First-principles data

r2SCAN+U run on MnNi2GeO6 (Pna21, No. 33) finished: net magnetic moment μ = 0.00 μB/atom